First-principles data

r2SCAN predicts that interstitial Ag in cubic Sc2O3 [Ia-3] has a net atomic charge of Ag from Bader analysis, defect charge state +3 of 1.00 e, a net atomic charge of Ag from Bader analysis, defect charge state +2 of 0.82 e and a net atomic charge of Ag from Bader analysis, defect charge state +1 of 0.57 e.